Task: estimate the r2SCAN result for the Ta_Cu-N_i pair in cubic Cu [Fm-3m, cubic] (108-site supercell, pair separation 4.11 Å, 1 common host neighbor, N coordinated by 6 Cu).
Answer: d_min(N-Cu) 1.89 Å